First-principles data

Li2SrGeS4 (space group I-42m), (100) surface by r²SCAN -> ionization potential (IP) 6.66 eV
Li2AuAlAs2 (space group Pna21), (010) surface by r²SCAN -> surface energy per unit area 0.54 J/m²